Simulation summary

Within r2SCAN+rVV10, a bilayer of GaSe-type GaInS2 (S-Ga-In-S from the bottom) on SnS2 in AbC AbbA stacking (sites lettered from the bottom, anions in capitals, strained to a common lattice) (remark: not checked against measurements) is found to have an interlayer spacing between the facing atomic planes of 3.083 Å, an electrostatic potential step (vacuum above minus below) of -402.6 mV, an interlayer shear mode of rigid layers of 17.2 cm-1, an interlayer breathing mode of rigid layers of 28.9 cm-1 and an electron transfer from the lower layer to the upper of -1.20 ×10¹² cm⁻².